According to r2SCAN+U, double perovskite UMnSr₂O₆ (600 K) has an intragranular κ_lat along the a axis (grain size 100 nm) of 1.6 W/m·K, a lattice thermal conductivity along the b axis within a single 100 nm grain of 1.5 W/m·K and a phonon thermal conductivity in the c direction inside one 100 nm grain of 1.6 W/m·K.
At the DFT (r2SCAN) level, ZnCu₂SiTeSe₃ [Cm, No. 8] (600 K) shows an intragranular κ_lat along the a axis (grain size 100 nm) of 1.5 W/m·K, a lattice thermal conductivity along the b axis within a single 100 nm grain of 1.5 W/m·K and a phonon thermal conductivity in the c direction inside one 100 nm grain of 1.3 W/m·K.
According to DFT (r2SCAN), LaAgOTe [P4/nmm] (at 300 K) has an intragranular κ_lat along the a axis (grain size 100 nm) of 1.6 W/m·K, a lattice thermal conductivity along the b axis within a single 100 nm grain of 1.6 W/m·K and a phonon thermal conductivity in the c direction inside one 100 nm grain of 0.46 W/m·K.
At the r2SCAN+rVV10 level, As₂P [C2/m, No. 12] (300 K) shows an intragranular κ_lat along the a axis (grain size 100 nm) of 1.8 W/m·K, a lattice thermal conductivity along the b axis within a single 100 nm grain of 16 W/m·K and a phonon thermal conductivity in the c direction inside one 100 nm grain of 2.1 W/m·K.
At the DFT (r2SCAN) level, GaZnPS [R3m, No. 160] (300 K) shows an intragranular κ_lat along the a axis (grain size 100 nm) of 10 W/m·K, a lattice thermal conductivity along the b axis within a single 100 nm grain of 10 W/m·K and a phonon thermal conductivity in the c direction inside one 100 nm grain of 8.3 W/m·K.
At the r2SCAN+rVV10 level, InGeS₃ [P3̄1m, No. 162] (600 K) shows an intragranular κ_lat along the a axis (grain size 100 nm) of 2.5 W/m·K, a lattice thermal conductivity along the b axis within a single 100 nm grain of 2.5 W/m·K and a phonon thermal conductivity in the c direction inside one 100 nm grain of 0.59 W/m·K.
At the DFT (r2SCAN) level, CrSmS₃ [Pnma, No. 62] (300 K) shows an intragranular κ_lat along the a axis (grain size 100 nm) of 1.8 W/m·K, a lattice thermal conductivity along the b axis within a single 100 nm grain of 5.2 W/m·K and a phonon thermal conductivity in the c direction inside one 100 nm grain of 2.1 W/m·K.
At the r2SCAN+U level, CoLa₃O₆ [Cmc2₁, No. 36] (600 K) shows an intragranular κ_lat along the a axis (grain size 100 nm) of 1.3 W/m·K, a lattice thermal conductivity along the b axis within a single 100 nm grain of 1.2 W/m·K and a phonon thermal conductivity in the c direction inside one 100 nm grain of 1.7 W/m·K.
At the r2SCAN+rVV10 level, manganese phosphorus trisulfide [R3̄, No. 148] (600 K) shows an intragranular κ_lat along the a axis (grain size 100 nm) of 2.4 W/m·K, a lattice thermal conductivity along the b axis within a single 100 nm grain of 2.4 W/m·K and a phonon thermal conductivity in the c direction inside one 100 nm grain of 0.55 W/m·K.
At the r2SCAN+rVV10 level, AlRb₆Sb₃ [P2₁/m, No. 11] (300 K) shows an intragranular κ_lat along the a axis (grain size 100 nm) of 0.31 W/m·K, a lattice thermal conductivity along the b axis within a single 100 nm grain of 0.40 W/m·K and a phonon thermal conductivity in the c direction inside one 100 nm grain of 0.32 W/m·K.
According to DFT (r2SCAN), Na2MgSiO4 [Pc] (at 300 K) has an intragranular κ_lat along the a axis (grain size 100 nm) of 3.9 W/m·K, a lattice thermal conductivity along the b axis within a single 100 nm grain of 3.3 W/m·K and a phonon thermal conductivity in the c direction inside one 100 nm grain of 4.5 W/m·K.
According to r2SCAN+rVV10, zinc phosphorus trisulfide [R3̄, No. 148] (300 K) has an intragranular κ_lat along the a axis (grain size 100 nm) of 1.3 W/m·K, a lattice thermal conductivity along the b axis within a single 100 nm grain of 1.3 W/m·K and a phonon thermal conductivity in the c direction inside one 100 nm grain of 0.57 W/m·K.
At the DFT (r2SCAN) level, GaLa₃OS₅ [Pnma, No. 62] (600 K) shows an intragranular κ_lat along the a axis (grain size 100 nm) of 0.70 W/m·K, a lattice thermal conductivity along the b axis within a single 100 nm grain of 1.3 W/m·K and a phonon thermal conductivity in the c direction inside one 100 nm grain of 0.74 W/m·K.
At the DFT (r2SCAN) level, minrecordite CaZnC₂O₆ (600 K) shows an intragranular κ_lat along the a axis (grain size 100 nm) of 2.3 W/m·K, a lattice thermal conductivity along the b axis within a single 100 nm grain of 2.3 W/m·K and a phonon thermal conductivity in the c direction inside one 100 nm grain of 1.7 W/m·K.
At the DFT (r2SCAN) level, Al₂Mg₂SrN₄ [Cm, No. 8] (600 K) shows an intragranular κ_lat along the a axis (grain size 100 nm) of 3.8 W/m·K, a lattice thermal conductivity along the b axis within a single 100 nm grain of 7.1 W/m·K and a phonon thermal conductivity in the c direction inside one 100 nm grain of 3.7 W/m·K.
At the DFT (r2SCAN) level, Al₂CaAs₂ [R3̄m, No. 166] (600 K) shows an intragranular κ_lat along the a axis (grain size 100 nm) of 5.2 W/m·K, a lattice thermal conductivity along the b axis within a single 100 nm grain of 5.2 W/m·K and a phonon thermal conductivity in the c direction inside one 100 nm grain of 4.0 W/m·K.
At the DFT (r2SCAN) level, CrLa₂O₂Se₂ [P1̄, No. 2] (300 K) shows an intragranular κ_lat along the a axis (grain size 100 nm) of 3.0 W/m·K, a lattice thermal conductivity along the b axis within a single 100 nm grain of 3.1 W/m·K and a phonon thermal conductivity in the c direction inside one 100 nm grain of 1.9 W/m·K.
According to DFT (r2SCAN), melilite-type Be₂La₂GeO₇ (600 K) has an intragranular κ_lat along the a axis (grain size 100 nm) of 2.7 W/m·K, a lattice thermal conductivity along the b axis within a single 100 nm grain of 2.7 W/m·K and a phonon thermal conductivity in the c direction inside one 100 nm grain of 2.3 W/m·K.
At the r2SCAN+rVV10 level, In₄GeSb₂Te [I4̄2m, No. 121] (600 K) shows an intragranular κ_lat along the a axis (grain size 100 nm) of 1.6 W/m·K, a lattice thermal conductivity along the b axis within a single 100 nm grain of 1.6 W/m·K and a phonon thermal conductivity in the c direction inside one 100 nm grain of 1.5 W/m·K.
According to r2SCAN+rVV10, SnPt₂S₆ [C2/m, No. 12] (600 K) has an intragranular κ_lat along the a axis (grain size 100 nm) of 0.93 W/m·K, a lattice thermal conductivity along the b axis within a single 100 nm grain of 15 W/m·K and a phonon thermal conductivity in the c direction inside one 100 nm grain of 7.6 W/m·K.
According to r2SCAN+rVV10, AlMgLa₃Se₇ [P6₃, No. 173] (600 K) has an intragranular κ_lat along the a axis (grain size 100 nm) of 0.60 W/m·K, a lattice thermal conductivity along the b axis within a single 100 nm grain of 0.60 W/m·K and a phonon thermal conductivity in the c direction inside one 100 nm grain of 0.90 W/m·K.
According to r2SCAN+rVV10, Cs2Ge2S5 [C2/c] (at 300 K) has an intragranular κ_lat along the a axis (grain size 100 nm) of 0.36 W/m·K, a lattice thermal conductivity along the b axis within a single 100 nm grain of 0.31 W/m·K and a phonon thermal conductivity in the c direction inside one 100 nm grain of 0.35 W/m·K.
According to DFT (r2SCAN), FeOSe [P21/c] (at 300 K) has an intragranular κ_lat along the a axis (grain size 100 nm) of 1.5 W/m·K, a lattice thermal conductivity along the b axis within a single 100 nm grain of 1.8 W/m·K and a phonon thermal conductivity in the c direction inside one 100 nm grain of 2.0 W/m·K.
According to r2SCAN+rVV10, aluminum oxychloride [Pmmn, No. 59] (600 K) has an intragranular κ_lat along the a axis (grain size 100 nm) of 9.0 W/m·K, a lattice thermal conductivity along the b axis within a single 100 nm grain of 8.3 W/m·K and a phonon thermal conductivity in the c direction inside one 100 nm grain of 0.87 W/m·K.